When KZr2Se6 [Immm] is calculated with r²SCAN+rVV10, the reflectance trough wavelength is 400 nm and the reflectance at the dip is 26 %.
When sigma-nickel pyrophosphate is calculated with r²SCAN+U, the B/G ratio is 1.88, the speed of longitudinal sound waves is 7.45 km/s, the transverse speed of sound is 4.16 km/s, the average elastic wave velocity vm is 4.63 km/s, the Debye temperature is 631 K and the theoretical minimum κL is 1.8 W/(m K).
When (NH4)2NaVF6 [C2/m] is calculated with r²SCAN+U, the V/N is 8.2 Å³/atom.
When Cs3Ca2PaS6 [C2/m] is calculated with r²SCAN+rVV10, the average QTAIM charge of Cs is 0.79 e, the average QTAIM charge of Ca is 1.53 e, the average QTAIM charge of Pa is 2.37 e and the average QTAIM charge of S is -1.30 e.